DFT results

Within r2SCAN+rVV10, F-43m InAs(100) on Pnnm RuP2(101) is found to have an interface separation energy of 1.96 J/m2, a minimum atom–atom distance between film and substrate of 2.25 Å and an interfacial dipole energy of 0.420 eV. the InN(0001)A (P6_3mc)/Cs2O(0001) (R-3m) heterojunction was studied in r2SCAN+rVV10 with HSE06 band edges, where its VBM of the film relative to the substrate equals -1.05 eV and its CBM of the film relative to the substrate equals -2.63 eV. Nb(110) (Im-3m) on a Ca2Sn(100) (Pnma) substrate was studied in r2SCAN+rVV10 with HSE06 band edges (remark: this method failed a lab check: a barrier's change between two metals on one substrate), where its φBn equals 0.0476 eV and its φBp equals 0.332 eV. Within r2SCAN+rVV10, the C(0001) (P6_3/mmc)/SnNb2O6(001) (C2/c) interface is found to have a minimum atom–atom distance between film and substrate of 3.09 Å and an interfacial dipole energy of -0.483 eV. Within r2SCAN+rVV10, the W5Si3(110) (I4/mcm)/BAs(110) (F-43m) interface is found to have a minimum atom–atom distance between film and substrate of 2.09 Å and an interfacial dipole energy of 0.196 eV. Within r2SCAN+rVV10, P-6m2 WN(10-10) on P4/mmm MnPd(001) is found to have an interface separation energy of 2.87 J/m2, a minimum atom–atom distance between film and substrate of 2.15 Å and a contact potential difference Φ(film) − Φ(substrate) of 0.604 eV. the Li(110) (Im-3m)/MnAl(201) (P4/mmm) interface, fit 4 was studied in r2SCAN+rVV10, where its interface separation energy equals 1.77 J/m2, its minimum atom–atom distance between film and substrate equals 2.61 Å and its contact potential difference Φ(film) − Φ(substrate) equals -1.15 eV. the PtCoO2(0001) (R-3m)/MgIn2S4(100) (Fd-3m) interface was studied in r2SCAN+rVV10 (remark: this method failed a lab check: work of separation), where its interface separation energy equals 3.04 J/m2. Within DFT-r2SCAN, MgTi4N5 (Immm) is found to have an elastic shear modulus of 201 GPa and a Young's modulus (Y) of 482 GPa. the BaF2(111)–Be(0001) interface was studied in r2SCAN+rVV10 (remark: this method failed a lab check: a work of adhesion's change between two substrates), where its work of interfacial separation per unit area equals 0.570 J/m2, its effective work of adhesion min(W_sep, 2γ_metal) equals 0.566 J/m2 and its Young contact angle θY equals 136 deg. Within r2SCAN+rVV10, the SrZn2As2(0001) (P-3m1)/Sb2Te3(0001) (R-3m) interface is found to have an interface separation energy of 0.496 J/m2, a minimum atom–atom distance between film and substrate of 2.83 Å and an interfacial dipole energy of 0.427 eV. the β-AlGaO3/β-(Al0.625Ga0.375)2O3 heterojunction (substrate: β-Al0.5Ga1.5O3(−201)) was studied in a dielectric-dependent hybrid with spin–orbit coupling, where its CBM of the second layer relative to the first layer equals 0.200 eV, its theoretical energy gap of the first layer equals 6.23 eV and its theoretical energy gap of the second layer equals 6.51 eV. Within r2SCAN+rVV10 with HSE06 band edges, 1L-CdBr2/1L-WSi2N4 is found to have a CBM of the top layer relative to the bottom layer of -0.598 eV. the HoHg(111) (Pm-3m)/NiTiO3(0001) (R-3) interface was studied in r2SCAN+rVV10, where its minimum atom–atom distance between film and substrate equals 2.22 Å and its interfacial dipole energy equals -0.572 eV. Pm-3m NiAl(111) on Fm-3m Cu(110), fit 4 was studied in r2SCAN+rVV10, where its interface separation energy equals 3.78 J/m2, its minimum atom–atom distance between film and substrate equals 2.32 Å and its contact potential difference Φ(film) − Φ(substrate) equals -0.121 eV. Within r2SCAN+rVV10 with HSE06 band edges, Pt(111) (Fm-3m) on a TeO3(11-20) (R-3c) substrate, fit 2 (remark: this method failed a lab check: a barrier's change between two metals on one substrate) is found to have a φBn of -0.0604 eV and a φBp of 3.21 eV. Within r2SCAN+rVV10 with HSE06 band edges, the Sb2TeSe2(0001) (R3m)/GeS(001) (Pnma) heterojunction is found to have a VBM of the film relative to the substrate of -0.0891 eV and a CBM of the film relative to the substrate of -1.27 eV. R-3m KNdS2(10-14) on Fm-3m SrO(100) was studied in r2SCAN+rVV10 with HSE06 band edges (remark: 4f levels left out), where its VBM of the film relative to the substrate equals 0.803 eV and its CBM of the film relative to the substrate equals -0.899 eV. Within r2SCAN+rVV10 with HSE06 band edges, the GeSb2Te4(0001) (R-3m)/CuPN2(100) (I-42d) heterojunction is found to have a VBM of the film relative to the substrate of 1.12 eV and a CBM of the film relative to the substrate of -1.94 eV. Zr2Fe (I4/mcm) was studied in the RPA on formation and cohesion (on r2SCAN's orbitals) (remark: from hcp Zr), where its RPA-calculated E_form equals -0.04 eV/atom. 1L-PtTeS/1L-MoTe2 was studied in HSE06 with r2SCAN's spin-orbit shift (remark: unreliable, as it has next to no gap), where its theoretical energy gap of the bottom layer equals 1.37 eV and its theoretical energy gap of the top layer equals 1.23 eV. Within r2SCAN+rVV10, the TbPO4(100) (I4_1/amd)/ZrO2(111) (Fm-3m) interface is found to have an interface separation energy of 1.49 J/m2, a minimum atom–atom distance between film and substrate of 2.15 Å and an interfacial dipole energy of 0.378 eV. the KLaTe2(0001) (R-3m)/MoTe2(0001) (P6_3/mmc) interface was studied in r2SCAN+rVV10, where its interface separation energy equals 0.221 J/m2, its minimum atom–atom distance between film and substrate equals 3.45 Å and its interfacial dipole energy equals -1.44 eV. the K3As(0001) (P6_3/mmc)/BaSnO3(100) (Pm-3m) heterojunction was studied in r2SCAN+rVV10 with HSE06 band edges, where its VBM of the film relative to the substrate equals 2.17 eV and its CBM of the film relative to the substrate equals 0.310 eV.